Simulation summary

Calculations on the Zn$_{Ga}$–V$_{As}$ complex in gallium(III) arsenide (charge +1, spin 1/2, about Cs symmetry, nucleus: Zn with 3 As at 2.39 Å, part of the defect, 4.26 Å from the atom with the most spin) with r2SCAN on HSE06 geometries (remark: this charge is never the stable one; the isotropic part lacks core polarization) yield an isotropic hyperfine coupling constant of ⁶⁷Zn of 1.77 MHz and an axial hyperfine parameter b(⁶⁷Zn) (where A∥ = a + 2b) of 0.98 MHz.
With r2SCAN+rVV10, we obtain for rock-salt GaN co-doped with 12.5 at.% Mg and 4.17 at.% Mo (cation basis) (no applied stress, one SQS realization with cell contents Ga$_{40}$Mg$_{6}$Mo$_{2}$N$_{48}$) an ECN of N of 5.7 and an average first-shell bond length of N of 2.106 Å.
Calculations on amorphous indium zinc oxide (1:5 In:Zn) with one O replaced by F (per-site values, averaged) with HSE (remark: a learned potential made the glass; not checked against measurements; a lower hop is often missed; one hop doesn't show how mobile it is; the sites that gave a value needn't be typical) yield a lowest E$_{m}$ for one F hop, q = +1 of 1.61 eV.
With PBEsol on r2SCAN geometries, we obtain for an extra Rh atom in amorphous Ta3N5 (mean over cells' lowest sites) (remark: not checked against measurements; a learned potential made the glass; charge or spin leaves the guest in some cells; a charge between them is left out, as it didn't stay on the guest) a charge-state transition level (+1/−1) referenced to the VBM of 1.09 eV.
Calculations on Ga on Si's site next to S on Si's site in diamond cubic Si (Fd-3m) (charge 0, spin 1/2, about C3v symmetry, nucleus: Ga with 3 Si at 2.38 Å and 1 S at 2.59 Å, part of the defect, 4.0 Å from the atom with the most spin) with PBEsol on HSE06 geometries (remark: probably depends on the cell's size) yield a Voronoi atomic spin population ρ of 0.024 electrons.
With r2SCAN with semicore states, we obtain for a Ga atom (bonded to 5 O at 1.90 to 2.04 Å) in amorphous In-Ga oxide (In:Ga = 1:1) (defect-free, quenched sample 5) (remark: such values missed their lab check; a learned potential made the glass) a gallium-71 quadrupolar coupling C_Q of 16.0 MHz.
Calculations on a C atom (in C4H13N2OSn; bonded to 3 H and N; one of 4 alike) of the adsorbed product of the step O-Sn(NMe2)3* + H2O → O-Sn(NMe2)2(OH)* + HNMe2 (earlier: Sn(NMe2)4 binds at O-H and loses NMe2 as HNMe2) on hydroxylated β-Ga$_{2}$O$_{3}$(010) (5.8 terminal OH/nm², 5.8 bridging OH/nm²) (adsorbed at an areal density of 0.73/nm²) with PBEsol ΔSCF on r2SCAN+rVV10 geometries (remark: not checked against measurements; the product may have lower forms) yield a C 1s XPS peak shift in binding energy, referenced to the C site bonded to 3 H and N in the gas-phase TDMASn precursor of -0.17 eV.
With B3LYP-D4/C-PCM with 12 explicit outer waters, we obtain for the aqueous species Y(C$_{2}$H$_{3}$O$_{2}$)(OH)(H$_{2}$O)$_{5}$⁺ (dodecahedral, singlet, ligand bound by 2 carboxyl O; ligand, in any protonation state: acetate) an avg. d(Y–O_carboxyl) of 2.470 Å, an average yttrium–hydroxide bond distance of 2.266 Å, an average yttrium–water bond length of 2.416 Å, a number of H-bonds donated to outer-shell waters of 9 and a number of H-bonds accepted from outer-shell waters of 5.
Calculations on an O atom (neighbours Zn at 1.90 Å (which has 4 O), In at 2.05 Å (5 O), In at 2.21 Å (4 O), In at 2.38 Å (6 O); 2.36 Å from the defect) at an O vacancy (charge 0; the missing O was bonded to 3 In; nearest metals In at 1.8 Å, In at 1.9 Å, In at 2.4 Å, Zn at 3.0 Å and In at 3.8 Å) in non-crystalline In-Zn oxide of metal composition In:Zn = 5:1 with r2SCAN with half a core hole (remark: such values missed their lab check; a learned potential made the glass) yield a chemical shift of the O K absorption edge onset vs. the same atom with the defect absent of -0.49 eV and a shift of the intensity-weighted mean energy of the O K-edge absorption vs. the same atom with the defect absent of -0.49 eV.
With r²SCAN, we obtain for interstitial Hf in amorphous Ta$_{50}$Si$_{20}$N$_{30}$ (starting positions at the largest voids, after relaxation, mean over sites) (remark: not checked against measurements; a learned potential made the glass; an estimate, as the glass settled further at some sites) a formation energy in the Hf-rich limit (bulk Hf reference) of -0.49 eV.
Calculations on an O atom (bonded to 1 Ga and 3 Zn; 2.79 Å from the defect) at an O vacancy holding one H (charge -1; as H on metal; the missing O was bonded to 2 Ga and 1 Zn; nearest metals Ga at 1.4 Å, Ga at 1.6 Å, Zn at 1.7 Å, Zn at 3.2 Å and Zn at 3.3 Å) in non-crystalline Ga-Zn oxide of metal composition Ga:Zn = 1:5 with r²SCAN (remark: such values missed their lab check; a learned potential made the glass; it may ionize in a larger cell; metals trap two of the electrons, and in HSE06 such forms are almost never as stable as charge +1) yield a C_Q (e²qQ/h) of ¹⁷O of 3.06 MHz and an asymmetry parameter η of the electric field gradient tensor of 0.39.
With PBEsol ΔSCF on r2SCAN+rVV10 geometries, we obtain for a surface Ru atom (bonded to 6 Al and 4 Ru, and to 2 C of the adsorbate; 0.2 Å above the adsorbate-free surface's top heavy atom; one of 2 alike) beside intact adsorbed phenol on RuAl(110) (clean surface) (adsorbed at an areal density of 1.00/nm²) (remark: its lab check passed, but had no case like this; its calibration, in a metal, may not carry over) a Ru 3d5/2 core-level binding energy relative to E$_{F}$ (calibrated against one experimental peak) of 278.89 eV.
Calculations on Hf on Si's site near the interface of SiO2 on Si(001) (model 3) (within a-SiO$_{2}$, 1.7 Å beyond interface 2, first shell of 4 O) with HISS (remark: one site in one model; shallow levels aren't counted) yield a most stable charge state over the full Si bandgap of 0.00 e.
Calculations on N$_{2}$H$_{4}$ adsorbed on Ru(10$\bar{1}$5) in the presence of 1.8 preadsorbed ethylbenzene molecules per nm² (1.69 nm² cell, PhEt: ethylbenzene) with r2SCAN+rVV10//rev-vdW-DF2 (remark: the same calculation in rev-vdW-DF2 missed its lab check on clean surfaces) yield a surface binding energy of the adsorbate, E$_{b}$ (negative if bound) of -1.54 eV.
Calculations on a free-standing (0001) film of 6 cation layers cut from wurtzite (P63mc) GaN (2×2 cell, with 4 × (Cl⁻ added on the positive face and H⁺ added on the negative face) per 35 Å² cell) with r2SCAN+rVV10 (remark: not checked against measurements; the relaxation didn't fully converge; unsure, as the film's gap is nearly or fully closed in r2SCAN+rVV10; sensitive to the arrangement of H) yield a vacuum level difference between the polar faces (positive minus negative) of 4.83 eV.
Calculations on the N$_{O}$–V$_{O}$ complex in monoclinic hafnia (on O bonded to 4 Hf at 2.20 Å on average and O bonded to 3 Hf at 2.08 Å on average, magnetization 0 μB per cell at charge +1 and 1 μB per cell at charge 0) with r²SCAN (remark: such barriers missed their lab check, and real ones can be far lower) yield a Marcus barrier for electron capture in charge state +1 of 0.01 eV.
With r²SCAN, we obtain for a Si vacancy with added 2 H near the interface of SiO2 on the polar faces of 4H-SiC (d = 0.7 Å into 4H-SiC, interface 1: SiO$_{2}$/Si-face 4H-SiC(0001)) (remark: one site in one model; the defect moves or rebonds away from this site; includes a wider rearrangement of the stack; a broken-symmetry spin state; not checked against measurements) a binding energy (positive if bound) relative to 2 separate atoms of interstitial H 7.0 Å into the 4H-SiC (Fermi level at the VBM of 4H-SiC) of 2.35 eV.
Calculations on gas-phase [Co(tmeda)Cl$_{2}$] + CH$_{3}$ ⟶ [Co(CH$_{3}$N(CH$_{2}$)CH$_{2}$CH$_{2}$N(CH$_{3}$)CH$_{3}$)Cl$_{2}$] + CH$_{4}$ (tmeda: tetramethylethylenediamine) with ωB97M-V//ωB97X-D3(BJ) (remark: this method missed its lab check on activation energies; spin-contaminated) yield a 298 K activation enthalpy for the triplet channel measured from the separated-reactant asymptote of 45.9 kJ/mol.
With r2SCAN+rVV10, we obtain for the reaction Zn* + 2 Cl* + SMe2(g) → Zn vacancy + ZnCl2(SMe2)(g) at a top Zn atom (originally bonded to 4 Cl) on δ-ZnCl2(100) (1.82 nm² cell) (remark: not checked against measurements) an overall reaction energy per removed atom of 1.70 eV.
With r²SCAN, we obtain for the F-H pair (F off-centre on a vacant Mo site and interstitial H) in Mo (Im-3m) (108-site supercell, 2.33 Å apart, sharing 2 host neighbours, F beside 5 Mo, H beside 4 Mo) a d$_{min}$(H-Mo) of 1.85 Å.
With r2SCAN+rVV10//rev-vdW-DF2, we obtain for atomic H adsorbed on Si-terminated NiSi2(111) precovered with 15.6 Si per nm² (1.15 nm² cell) (remark: the same calculation in rev-vdW-DF2 missed its lab check on clean surfaces) a formation energy with H$_{2}$(g) as the reference state of -0.18 eV and a change in adsorption energy relative to the clean surface (positive = weaker binding) of 0.23 eV.
Calculations on a threefold-coordinated Si atom with one dangling bond and three O neighbours, near the interface between SiO$_{2}$ and Si$_{0.75}$Ge$_{0.25}$(110) strained to the Si lattice (4.3 Å into the amorphous SiO2 from interface 2, total charge 0, reaction: Si-H + NH3 → Si-NH2 + H2) with HISS (remark: one path at one site in one model; an end point may not be fully relaxed; may include a change elsewhere in the stack; more than one step, with one saddle converged; not checked against measurements) yield a relative energy of the transition structure (zero: neutral passivated defect alone + gaseous NH$_{3}$) of 1.88 eV.
Calculations on Al on La's site next to Ge on La's site in hexagonal La2O3 (P-3m1) (charge -3) with r²SCAN (remark: such values missed their lab check) yield an initial-state O 1s core-level binding energy shift relative to the pristine crystal for an atom 0.9 Å from the defect center of -0.47 eV, an initial-state O 1s core-level binding energy shift relative to the pristine crystal for an atom 2.8 Å from the defect center of -0.06 eV, an O 1s binding energy shift from the defect-free crystal in the initial-state approximation, for one atom 3.0 Å from the defect centre (lower value of 2 site types at this distance) of -0.59 eV, an initial-state O 1s core-level binding energy shift relative to the pristine crystal for an atom 3.0 Å from the defect center (higher value of 2 inequivalent site types at that distance) of -0.16 eV, an initial-state O 1s core-level binding energy shift relative to the pristine crystal for an atom 3.3 Å from the defect center of 0.49 eV and an O 1s binding energy shift from the defect-free crystal in the initial-state approximation, for one atom 3.6 Å from the defect centre (lower value of 2 site types at this distance) of -0.58 eV.
With HSE, we obtain for the Ti$_{Si}$–C$_{i}$ complex in 4H-silicon carbide (4H polytype, charge -1, spin 1/2, on the quasi-cubic site of Si, about Cs symmetry, nucleus: C with 4 Si at 1.83 to 1.90 Å, 2.61 Å from the atom with the most spin, mean of 2 alike) an A$_{iso}$(¹³C) of 23.9 MHz, an anisotropic ¹³C HFC A$_{aniso}$ (A∥ = A$_{iso}$ + 2A_aniso) of 2.33 MHz, a Voronoi atomic spin population ρ of 0.024 electrons, a site-projected net spin of s character (PAW sphere) of 0.004 electrons and a p-projected spin magnetization within the atom's PAW sphere of 0.010 electrons.